Calculated properties

| Formula | Symmetry | Functional | Result | experiment |
|---|---|---|---|---|
| W₂Pt₆CuAg₃ | I4mm, #107 | EAM (force field) | arithmetic mean of the Voigt and Reuss shear moduli 45.37 GPa; E_VRH 125.1 GPa; highest Γ-point phonon frequency of the simulation cell 196.4 cm-1; E_mix (ref. WPt₃Cu₂ and WPt₃Ag₂, both P4/mmm) 10.55 meV atom⁻¹; Poisson's ratio (Voigt–Reuss–Hill average) 0.378; polycrystalline longitudinal sound velocity 3.660 km s⁻¹ | - |
| Cu₂CdGeS₃Se | Cm, #8 | DFT (PBEsol) | arithmetic mean of the Voigt and Reuss shear moduli 28.06 GPa; E_VRH 75.00 GPa; Poisson's ratio (Voigt–Reuss–Hill average) 0.337; polycrystalline longitudinal sound velocity 4.758 km s⁻¹; isotropic aggregate VS 2.362 km s⁻¹ | - |
| LiCd3Ti4Al4Ga4 | Fmm2 | MACE-MPA-0 (machine-learned potential) | arithmetic mean of the Voigt and Reuss shear moduli 57.26 GPa; E_VRH 142.8 GPa; highest Γ-point phonon frequency of the simulation cell 407.1 cm-1; E_mix (ref. CdTiAlGa and LiTiAlGa, both Pmm2) 6.695 meV atom⁻¹; Poisson's ratio (Voigt–Reuss–Hill average) 0.247; polycrystalline longitudinal sound velocity 5.419 km s⁻¹ | - |
| TaV₂Ga | P4/mmm, #123 | PET-OMAD-S (machine-learned potential) | arithmetic mean of the Voigt and Reuss shear moduli 64.94 GPa; E_VRH 172.0 GPa; c11 225.6 GPa; c12 158.3 GPa; c13 105.3 GPa; c33 277.8 GPa | - |
| Mg3Zn4Se7 | R3m | PET-OMat-S (machine-learned potential) | arithmetic mean of the Voigt and Reuss shear moduli 20.77 GPa; E_VRH 54.73 GPa; c11 83.10 GPa; c12 35.56 GPa; c13 30.20 GPa; c33 92.67 GPa | - |
| La₃Al₃Ga₂SnO₁₄ | P321, #150 | MACE-MPA-0 (machine-learned potential) | arithmetic mean of the Voigt and Reuss shear moduli 40.26 GPa; E_VRH 109.2 GPa; c11 165.8 GPa; c12 102.8 GPa; c13 92.47 GPa; c33 242.1 GPa | - |
| Cs2NbSeCl5 | I4mm | PET-OMAD-S+D3(BJ) (machine-learned potential) | arithmetic mean of the Voigt and Reuss shear moduli 9.29 GPa; E_VRH 23.81 GPa; c11 32.75 GPa; c12 8.39 GPa; c13 14.36 GPa; c33 24.37 GPa | - |
| In₂AlPSb₂ | I-4m2, #119 | PET-OMat-S (machine-learned potential) | arithmetic mean of the Voigt and Reuss shear moduli 24.32 GPa; E_VRH 62.41 GPa; c11 88.19 GPa; c12 20.11 GPa; c13 36.53 GPa; c33 68.71 GPa | - |
| V₄CrIr₅ | P4/mmm, #123 | PET-OMat-S (machine-learned potential) | arithmetic mean of the Voigt and Reuss shear moduli 123.7 GPa; E_VRH 318.2 GPa; c11 448.9 GPa; c12 84.77 GPa; c13 198.6 GPa; c33 374.8 GPa | - |
| AgNCO | P21/m | SevenNet-l3i5+D3(BJ) (machine-learned potential) | arithmetic mean of the Voigt and Reuss shear moduli 8.69 GPa; E_VRH 22.59 GPa; Poisson's ratio (Voigt–Reuss–Hill average) 0.300 | - |
| Co₄Cu₃PtNi₆ | P1, #1 | MACE-MPA-0 (machine-learned potential) | arithmetic mean of the Voigt and Reuss shear moduli 86.43 GPa; E_VRH 224.4 GPa; highest Γ-point phonon frequency of the simulation cell 257.2 cm-1; E_mix (ref. Co₂Pt₂Ni₃ and Co₂Cu₂Ni₃, both C2/m) -1.397 meV atom⁻¹; Poisson's ratio (Voigt–Reuss–Hill average) 0.298; polycrystalline longitudinal sound velocity 5.495 km s⁻¹ | - |
| In₃P₂Sb | Cm, #8 | MACE-MPA-0 (machine-learned potential) | arithmetic mean of the Voigt and Reuss shear moduli 21.58 GPa; E_VRH 57.04 GPa; highest Γ-point phonon frequency of the simulation cell 306.4 cm-1; Poisson's ratio (Voigt–Reuss–Hill average) 0.322; hardness (Vickers, empirical estimate) 3.259 GPa; polycrystalline longitudinal sound velocity 4.064 km s⁻¹ | - |
| Zr₈NbMoGa₆ | I-42m, #121 | MACE-MPA-0 (machine-learned potential) | arithmetic mean of the Voigt and Reuss shear moduli 57.34 GPa; E_VRH 146.2 GPa; highest Γ-point phonon frequency of the simulation cell 213.6 cm-1; E_mix (ref. Zr₄NbGa₃ and Zr₄MoGa₃, both I4/mcm) -6.121 meV atom⁻¹; Poisson's ratio (Voigt–Reuss–Hill average) 0.275; polycrystalline longitudinal sound velocity 5.026 km s⁻¹ | - |
| PbCdSn₂Te₄ | Pmmm, #47 | DFT (PBEsol) | arithmetic mean of the Voigt and Reuss shear moduli 24.09 GPa; E_VRH 61.95 GPa; Poisson's ratio (Voigt–Reuss–Hill average) 0.286; polycrystalline longitudinal sound velocity 3.331 km s⁻¹; isotropic aggregate VS 1.824 km s⁻¹; Debye temperature ΘD from the average sound velocity 193.6 K | - |
| Nb₅WGa₂ | P-4m2, #115 | SevenNet-l3i5 (machine-learned potential) | arithmetic mean of the Voigt and Reuss shear moduli 64.67 GPa; E_VRH 173.8 GPa; highest Γ-point phonon frequency of the simulation cell 225.7 cm-1; E_mix (ref. W₃Ga and Nb₃Ga, both Pm-3n) -45.20 meV atom⁻¹; Poisson's ratio (Voigt–Reuss–Hill average) 0.344; polycrystalline longitudinal sound velocity 5.339 km s⁻¹ | - |
| Mg5ZnGeO8 | Immm | DFT (PBEsol) | arithmetic mean of the Voigt and Reuss shear moduli 97.16 GPa; E_VRH 239.2 GPa; highest Γ-point phonon frequency of the simulation cell 597.9 cm-1; E_mix (ref. Mg₆GeO₈ and Zn₆GeO₈, both Fm-3m) -2.050 meV atom⁻¹; Poisson's ratio (Voigt–Reuss–Hill average) 0.231; polycrystalline longitudinal sound velocity 8.025 km s⁻¹ | - |
| open-framework silicon (Si24) | - | GFN1-xTB (tight binding) | arithmetic mean of the Voigt and Reuss shear moduli 33.37 GPa; E_VRH 86.66 GPa; Poisson's ratio (Voigt–Reuss–Hill average) 0.299; hardness (Vickers, empirical estimate) 5.038 GPa; polycrystalline longitudinal sound velocity 7.689 km s⁻¹; isotropic aggregate VS 4.120 km s⁻¹ | Si (Fd-3m): Young's modulus 165 GPa (bulk), Poisson's ratio 0.23 (substrate); Si (cubic, Fd-3m): longitudinal speed of sound 9 km/s, transverse speed of sound 5.3 km/s; Si (diamond, Fd-3m): shear modulus 67 GPa (298 K, in the (111) plane), Knoop hardness 1150 kgf/mm² (300 K) |
| Sn₃SiGe | Imm2, #44 | PET-OMAD-S (machine-learned potential) | arithmetic mean of the Voigt and Reuss shear moduli 22.52 GPa; E_VRH 58.70 GPa; highest Γ-point phonon frequency of the simulation cell 386.8 cm-1; E_mix (ref. Sn₃Si₂ and Sn₃Ge₂, both Imm2) -0.158 meV atom⁻¹; Poisson's ratio (Voigt–Reuss–Hill average) 0.304; hardness (Vickers, empirical estimate) 3.400 GPa | - |
| Sr₂AcYO₄I₂ | Amm2, #38 | r2SCAN meta-GGA | arithmetic mean of the Voigt and Reuss shear moduli 14.52 GPa; E_VRH 38.71 GPa; Poisson's ratio (Voigt–Reuss–Hill average) 0.334; polycrystalline longitudinal sound velocity 3.254 km s⁻¹; isotropic aggregate VS 1.626 km s⁻¹; Debye temperature ΘD from the average sound velocity 187.1 K | - |
| NiAuZn₃ | P2₁/m, #11 | PET-OMat-S (machine-learned potential) | arithmetic mean of the Voigt and Reuss shear moduli 28.70 GPa; E_VRH 79.34 GPa; Poisson's ratio (Voigt–Reuss–Hill average) 0.382; polycrystalline longitudinal sound velocity 3.787 km s⁻¹; isotropic aggregate VS 1.654 km s⁻¹; Debye temperature ΘD from the average sound velocity 229.1 K | - |
| Y₄Co₄InGa | C2, #5 | MACE-MPA-0 (machine-learned potential) | arithmetic mean of the Voigt and Reuss shear moduli 36.94 GPa; E_VRH 95.98 GPa; highest Γ-point phonon frequency of the simulation cell 223.7 cm-1; E_mix (ref. Y₂Co₂Ga and Y₂Co₂In, both C2/c) 5.438 meV atom⁻¹; Poisson's ratio (Voigt–Reuss–Hill average) 0.299; polycrystalline longitudinal sound velocity 4.394 km s⁻¹ | - |
| La₄Zn₄SiGe₃ | Imm2, #44 | PET-OMAD-S (machine-learned potential) | arithmetic mean of the Voigt and Reuss shear moduli 46.89 GPa; E_VRH 115.8 GPa; highest Γ-point phonon frequency of the simulation cell 323.7 cm-1; E_mix (ref. LaZnSi and LaZnGe, both P63/mmc) -1.254 meV atom⁻¹; Poisson's ratio (Voigt–Reuss–Hill average) 0.235; polycrystalline longitudinal sound velocity 4.520 km s⁻¹ | - |
| Sc₄Si₃GeO₁₄ | P1, #1 | rigid-ion Morse (force field) | arithmetic mean of the Voigt and Reuss shear moduli 78.99 GPa; E_VRH 201.5 GPa; highest Γ-point phonon frequency of the simulation cell 1080 cm-1; E_mix (ref. Sc₂Si₂O₇ and Sc₂Ge₂O₇, both P21/c) 4.239 meV atom⁻¹; Poisson's ratio (Voigt–Reuss–Hill average) 0.276; polycrystalline longitudinal sound velocity 8.416 km s⁻¹ | - |
| Cu₂InAlTe₄ | I-42m, #121 | PET-OMat-S (machine-learned potential) | arithmetic mean of the Voigt and Reuss shear moduli 20.21 GPa; E_VRH 52.97 GPa; c11 63.28 GPa; c12 38.97 GPa; c13 37.94 GPa; c33 62.67 GPa | - |
| LaCN₂F | P2₁/m, #11 | optPBE-vdW | arithmetic mean of the Voigt and Reuss shear moduli 36.77 GPa; E_VRH 96.72 GPa; Poisson's ratio (Voigt–Reuss–Hill average) 0.315; polycrystalline longitudinal sound velocity 5.330 km s⁻¹; isotropic aggregate VS 2.768 km s⁻¹; Debye temperature ΘD from the average sound velocity 385.4 K | - |
| Cs2LiAgBr4 | P4mm | DFT (PBEsol) | arithmetic mean of the Voigt and Reuss shear moduli 5.25 GPa; E_VRH 14.29 GPa; c11 24.28 GPa; c12 22.27 GPa; c13 6.98 GPa; c33 33.20 GPa | - |
| Ba₂AgO₂F | R-3m, #166 | r2SCAN meta-GGA | arithmetic mean of the Voigt and Reuss shear moduli 12.94 GPa; E_VRH 35.75 GPa; c11 79.72 GPa; c12 50.57 GPa; c13 39.72 GPa; c33 52.39 GPa | - |
| MgNb₂C | Cm, #8 | r2SCAN meta-GGA | arithmetic mean of the Voigt and Reuss shear moduli 73.41 GPa; E_VRH 185.6 GPa; Poisson's ratio (Voigt–Reuss–Hill average) 0.264; polycrystalline longitudinal sound velocity 6.311 km s⁻¹; isotropic aggregate VS 3.572 km s⁻¹; Debye temperature ΘD from the average sound velocity 469.1 K | - |
| FrCdP | P4/nmm | DFT (PBEsol) | arithmetic mean of the Voigt and Reuss shear moduli 15.29 GPa; E_VRH 36.42 GPa; c11 60.59 GPa; c12 10.61 GPa; c13 11.68 GPa | - |
| W₂S₃Te | P2/m, #10 | PET-OMat-S+D3(BJ) (machine-learned potential) | arithmetic mean of the Voigt and Reuss shear moduli 37.62 GPa; E_VRH 92.98 GPa; Poisson's ratio (Voigt–Reuss–Hill average) 0.236 | - |
| La₃CePt₁₆In₄ | P-43m, #215 | MACE-MPA-0 (machine-learned potential) | arithmetic mean of the Voigt and Reuss shear moduli 50.42 GPa; E_VRH 135.9 GPa; highest Γ-point phonon frequency of the simulation cell 207.7 cm-1; E_mix (ref. CePt₄In and LaPt₄In, both F-43m) 0.964 meV atom⁻¹; Poisson's ratio (Voigt–Reuss–Hill average) 0.347; polycrystalline longitudinal sound velocity 3.805 km s⁻¹ | - |
| YAgSe₂ | P-42₁m, #113 | DFT (PBEsol) | arithmetic mean of the Voigt and Reuss shear moduli 28.50 GPa; E_VRH 73.44 GPa; c11 92.26 GPa; c12 43.05 GPa | - |